Computed values

Cs2AgAs (Cmcm, #63), neutral vacant As site, 32-atom host supercell, chemical potentials taken from the elemental phases by HSE (remark: doubtful: it includes the strain energy of another functional's geometry) -> defect formation energy 3.26 eV
Y3PtGa3 (P-1, #2), neutral antisite Pt on the Ga sublattice (next to 1 Ga and 3 Pt), 28-atom host supercell, chemical potentials taken from the elemental phases by HSE (remark: doubtful: it includes the strain energy of another functional's geometry) -> defect formation energy -0.25 eV
Mg2Co3Ga (R-3m), neutral Ga-on-Co antisite, 24-atom cell, from the pure elements by GGA-PBEsol -> defect formation energy -0.58 eV
Ga3BNP3 (Amm2, #38), neutral antisite B on the P sublattice (next to 2 B), 32-atom host supercell, chemical potentials taken from the elemental phases by PET-OMAD-S+D3(BJ) (machine-learned potential) -> defect formation energy 2.74 eV
bismuth vanadate (Pnna, #52), neutral vacant O site (3-fold site), 48-atom host supercell, chemical potentials taken from the elemental phases by vdW-DF-cx (remark: doubtful: it includes the strain energy of another functional's geometry) -> defect formation energy 3.70 eV
Ge3Si5 (I-42m, #121), neutral vacant Si site (next to 4 Si), Ge-rich limit, 64-atom supercell by SevenNet-0 (machine-learned potential) -> defect formation energy 2.12 eV
TiW3N4 (Imm2, #44), neutral interstitial N, 32-atom host supercell, chemical potentials taken from the elemental phases by PET-OMat-S (machine-learned potential) -> defect formation energy 3.96 eV
La5YSb6 (C2/m), neutral Cu interstitial, 36-atom cell, from the pure elements by r²SCAN -> defect formation energy 0.17 eV
ScRu6P4 (P-6m2, #187), neutral vacant P site (9-fold site), 33-atom host supercell, chemical potentials taken from the elemental phases by rMS-RPBEl (remark: doubtful: it includes the strain energy of another functional's geometry) -> defect formation energy 5.05 eV
InGa3Al2Sb6 (C2), neutral Ga vacancy (site 2 of 3), 36-atom cell, from the pure elements by GGA-PBEsol -> defect formation energy 2.10 eV
Sr2Pt3Sn (R-3m, #166), neutral interstitial Pt, 24-atom host supercell, chemical potentials taken from the elemental phases by r²SCAN -> defect formation energy 2.99 eV
Pd5Sn7 (I4mm, #107), neutral vacant Pd site (10-fold site), Sn-rich limit, 36-atom supercell by GGA-PBEsol -> defect formation energy 0.16 eV
Ba2Cu2SSe2 (C2/m), neutral Se-on-S antisite, 28-atom cell, from the pure elements by PET-MAD-S 1.6 (machine-learned potential) -> defect formation energy 0.54 eV
CuAsO2, neutral vacant Cu site in a sheet, 32-atom host supercell, chemical potentials taken from the elemental phases by HSE (remark: doubtful: it includes the strain energy of another functional's geometry) -> defect formation energy 1.11 eV
YRhPt2 (P4/mmm), neutral Y-on-Pt antisite, 32-atom cell, from the pure elements by r²SCAN+SOC (remark: doubtful: it includes the strain energy of another functional's geometry) -> defect formation energy 0.06 eV
NbWCN (Cm), neutral O interstitial, 24-atom cell, from the pure elements by rMS-RPBEl (remark: doubtful: it includes the strain energy of another functional's geometry) -> defect formation energy 3.91 eV
MgCd4HgS6 (Cm), neutral Hg-on-Cd antisite (site 1 of 4), 36-atom cell, from the pure elements by SevenNet-0 (machine-learned potential) -> defect formation energy 1.08 eV
Ba2ZnGa4Ge3 (P-4m2), neutral Zn-on-Ge antisite (4-fold site), 30-atom cell, from the pure elements by GGA-PBEsol -> defect formation energy 0.00 eV
Ti4WIn3 (P4/mmm, #123), neutral antisite In on the W sublattice, 32-atom host supercell, chemical potentials taken from the elemental phases by r²SCAN -> defect formation energy 0.20 eV
SnPtSe4 (P-3m1, #164), neutral vacant Sn site, 24-atom host supercell, chemical potentials taken from the elemental phases by rev-vdW-DF2 -> defect formation energy 2.91 eV
ZrTi2GeO8 (Cmm2, #35), neutral antisite Ti on the Ge sublattice, 48-atom host supercell, chemical potentials taken from the elemental phases by r²SCAN -> defect formation energy -4.94 eV
Hf2Zr5C7 (R-3m, #166), neutral vacant Hf site, 42-atom host supercell, chemical potentials taken from the elemental phases by r²SCAN -> defect formation energy 9.87 eV
TiRhAs (P31m, #157), neutral vacant As site (next to 6 Rh and 3 Ti), 27-atom host supercell, chemical potentials taken from the elemental phases by r²SCAN-L (remark: doubtful: it includes the strain energy of another functional's geometry) -> defect formation energy 1.22 eV
La2Co3NiSi4 (P-4m2, #115), neutral antisite Ni on the Co sublattice (site 1 of 3), 30-atom host supercell, chemical potentials taken from the elemental phases by r²SCAN+rVV10 (remark: doubtful: it includes the strain energy of another functional's geometry) -> defect formation energy -0.40 eV
Mg2Pb5S7 (C2/m, #12), neutral interstitial S, 42-atom host supercell, chemical potentials taken from the elemental phases by GGA-PBEsol -> defect formation energy 1.54 eV
Ta2NbWC2 (P3m1, #156), neutral antisite Nb on the W sublattice, 24-atom host supercell, chemical potentials taken from the elemental phases by r²SCAN -> defect formation energy -0.88 eV
TaMo4CN4 (P3m1, #156), neutral vacant N site (site 3 of 4), 40-atom host supercell, chemical potentials taken from the elemental phases by PET-OMat-S (machine-learned potential) -> defect formation energy 1.30 eV
In2Ga5Sb7 (P1, #1), neutral vacant Ga site (site 5 of 5), 28-atom host supercell, chemical potentials taken from the elemental phases by WC (remark: doubtful: it includes the strain energy of another functional's geometry) -> defect formation energy 1.93 eV
MoBr3 (Pmmn), neutral Cu interstitial, 32-atom cell, Br-rich by r²SCAN+rVV10 (remark: doubtful: it includes the strain energy of another functional's geometry) -> defect formation energy 1.77 eV
Pb7S4Se3 (C2/m, #12), neutral antisite S on the Se sublattice (site 1 of 2), 42-atom host supercell, chemical potentials taken from the elemental phases by LDA -> defect formation energy -0.19 eV
LiSc2NbO6 (R3), neutral Nb vacancy, 40-atom cell, from the pure elements by r²SCAN -> defect formation energy 16.99 eV
HgBiAs (P3m1), neutral Bi-on-As antisite, 27-atom cell, from the pure elements by r²SCAN+SOC (remark: doubtful: it includes the strain energy of another functional's geometry) -> defect formation energy 0.01 eV